Simulation summary

With PBEsol, we obtain for the neutral oxygen vacancy (next to 1 As) in stillwellite-type BaBAsO5 (24-atom cell, chemical potentials of the pure elements) a defect formation enthalpy ΔH_f of 2.03 eV. With HSE06, we obtain for a neutral I vacancy (3-fold site) in RbNa2AcI6 (R3) (30-atom cell, from the pure elements) (remark: doubtful: it includes the strain energy of another functional's geometry) a defect formation enthalpy ΔH_f of 3.84 eV. With rev-vdW-DF2, we obtain for a neutral S interstitial in 2H-WS2 (P63/mmc) (24-atom cell, W-rich) (remark: doubtful: the cells may differ in a second way, such as a distortion that only some of them made, so their differences needn't come from the stated change) a defect formation enthalpy ΔH_f of 4.28 eV. Calculations on the neutral copper vacancy in Al2CuPt2Ru (P-4m2) (24-atom cell, chemical potentials of the pure elements) with MACE-MPA-0 (machine-learned potential) (remark: doubtful: it relaxed to a cell whose proportions differ from the given one's by over 8%) yield a defect formation enthalpy ΔH_f of 0.81 eV. With LDA, we obtain for the neutral tin vacancy (next to 3 Sb and 3 Se) in Sn6Sb2TeSe3 (P-1) (36-atom cell, chemical potentials of the pure elements) (remark: doubtful: it includes the strain energy of another functional's geometry) a defect formation enthalpy ΔH_f of 0.82 eV. Calculations on a neutral Se interstitial in NaCuMnSe2 (Cm) (30-atom cell, from the pure elements) with MACE-MPA-0 (machine-learned potential) yield a defect formation enthalpy ΔH_f of 1.53 eV. Calculations on the neutral strontium vacancy (next to 4 As, 2 P and 8 Pd) in Pd3Sr2AsP2 (Immm) (32-atom cell, chemical potentials of the pure elements) with r2SCAN+SOC (remark: doubtful: it includes the strain energy of another functional's geometry) yield a defect formation enthalpy ΔH_f of 4.10 eV. With PET-OMAD-S (machine-learned potential), we obtain for a neutral copper-on-ruthenium antisite defect in Cu3RuS4 (I-42m) (32-atom cell, chemical potentials of the pure elements) a defect formation enthalpy ΔH_f of 0.06 eV. With HSE06, we obtain for a neutral Pt-on-Si antisite (5-fold site) in Sr2Pt4Si3 (C2) (36-atom cell, from the pure elements) (remark: doubtful: it includes the strain energy of another functional's geometry) a defect formation enthalpy ΔH_f of 0.54 eV. Calculations on a neutral O vacancy in LiO (P-6m2) (48-atom cell, O-rich) with r2SCAN (remark: doubtful: the cell, or its vacuum, may be too small for this result) yield a defect formation enthalpy ΔH_f of 0.22 eV. Calculations on a neutral H interstitial in Ga2Al3As4Sb (Imm2) (30-atom cell, from the pure elements) with LDA (remark: doubtful: it includes the strain energy of another functional's geometry) yield a defect formation enthalpy ΔH_f of 1.53 eV. With HSE06, we obtain for a neutral V vacancy in a sheet of VPO5 (28-atom cell, from the pure elements) a defect formation enthalpy ΔH_f of 13.52 eV.